Computed values

Crystal, Space group, System, Theory, Remark, E_f [eV]
ordered Hf₂Sn₀.₅Ge₀.₅, P4/mcc, "neutral missing Hf atom, 24-atom cell, from the pure elements", HSE06, doubtful: it includes the strain energy of another functional's geometry, 4.04
Ba₂GeTe₂F₂, P4̄m2, "neutral Te-on-Ge antisite defect, 28-atom cell, from the pure elements", r²SCAN+SOC, -, 0.36
Ta₄V₃, P6/mmm, "neutral missing vanadium atom, 28-atom cell, V-rich", PBEsol, -, 2.79
W₂MoCrN₄, P6̄m2, "neutral interstitial C atom, 32-atom cell, from the pure elements", PET-MAD-S 1.6 (machine-learned potential), -, 2.91
CaY₂Ag₆, P6/mmm, "neutral Y-on-Ag antisite defect, 27-atom cell, from the pure elements", r2SCAN, -, 1.02
Na2SnF6, P42/mnm, "neutral F interstitial, 36-atom cell, from the pure elements", SevenNet-0 (machine-learned potential), -, 0.48
Cd₆S₄SeTe, P3m1, "neutral missing Cd atom (site 1 of 6), 36-atom cell, from the pure elements", LDA, doubtful: it includes the strain energy of another functional's geometry, 3.88
Cu2CdGeS2Te2, Fmm2, "neutral Ge-on-Te antisite, 32-atom cell, from the pure elements", PBEsol, -, 1.21
HfV₆P₄, P6̄m2, "neutral Hf-on-vanadium antisite defect (4-fold site), 33-atom cell, from the pure elements", PET-OMat-S (machine-learned potential), -, 1.12
Sn₃Ge₅Se₅Te₃, Cm, "neutral missing Se atom (site 1 of 4), 32-atom cell, from the pure elements", LDA, doubtful: it includes the strain energy of another functional's geometry, 2.10
ZrPt6Cu, P4/mmm, "neutral Cu-on-Pt antisite (next to 4 Cu and 8 Pt), 32-atom cell, from the pure elements", HSE06, doubtful: it includes the strain energy of another functional's geometry, 0.07
Sb2S3, -, "neutral S vacancy (site 2 of 3) in a sheet, 30-atom cell, S-rich", r2SCAN, -, 0.88
V₂AlN, R3̄m, "neutral vanadium-on-Al antisite defect, 28-atom cell, from the pure elements", HSE06, doubtful: it includes the strain energy of another functional's geometry, -0.45
MoNi₈, I4/mmm, "neutral interstitial H atom, 27-atom cell, Mo-rich", r2SCAN, -, 0.01
Cu₂HfSe₃, P2₁/m, "neutral Cu-on-Hf antisite defect, 24-atom cell, from the pure elements", rVV10, -, 3.75
Ba2Ag4Sn3Bi, P-4m2, "neutral Ba-on-Ag antisite (site 2 of 3), 30-atom cell, from the pure elements", HSE06, doubtful: it includes the strain energy of another functional's geometry, 1.11
AgCu₄Zn₈, C2/m, "neutral Ag-on-Cu antisite defect, 26-atom cell, from the pure elements", HSE06, doubtful: it includes the strain energy of another functional's geometry, 0.75
WMoSTe3, Pm, "neutral Mo vacancy (8-fold site), 24-atom cell, from the pure elements", rVV10, -, 1.98
YNb₂Ru₃, P4/mmm, "neutral Nb self-interstitial, 24-atom cell, from the pure elements", optB88-vdW, doubtful: it includes the strain energy of another functional's geometry, 5.58
Mg2Zn5STe6, R3m, "neutral Te vacancy (site 1 of 6), 42-atom cell, from the pure elements", PBEsol, -, 2.57
Ti₂CN, P3m1, "neutral missing Ti atom (site 5 of 6), 48-atom cell, from the pure elements", r2SCAN, -, 5.50
In₆NPAs₄, Pm, "neutral As self-interstitial, 24-atom cell, from the pure elements", HSE06, doubtful: it includes the strain energy of another functional's geometry, 1.19
In3PAsSb, P-4m2, "neutral In interstitial, 24-atom cell, from the pure elements", PBEsol, doubtful, 1.52
Cd₂ZnSSe₂, P3m1, "neutral interstitial H atom, 36-atom cell, from the pure elements", r²SCAN+D3(BJ)-ATM, -, 2.27